First-principles data

Formula, Space group, Functional, Occupied Pd d-band width (central 80% of states) [eV]
Bi1 Mg3 Pd2, P4/mmm, DFT (r2SCAN), 2.16